c-BN, C_N-O_N, spin-1/2 center with charge +1 and roughly C1 symmetry by DFT-HSE06 → net spin magnetization summed over all B sites 0.20 electrons, net spin magnetization summed over all C sites 0.36 electrons, net spin magnetization summed over all N sites 0.44 electrons, net spin magnetization summed over all O sites 0.00 electrons